formula; space group; theory; result
Li3YSe3; R-3, No. 148; r2SCAN; formation energy -1.71 eV/atom
CsRb2Cl3; P-3m1, No. 164; r2SCAN+rVV10; distance to the next valence band 0.00 eV